{"formula": "WCo8", "sg": "I4/mmm", "xc": "MACE-MPA-0 (machine-learned potential)", "volume per atom [Å3/atom]": 11.2}
{"formula": "rhombohedral aluminum zirconium titanium oxide Al4ZrTi2O12", "sg": "R-3", "case": "under uniaxial strain of -3% in the [11-20] direction", "xc": "GGA-PBEsol", "volume per atom [Å3/atom]": 9.7}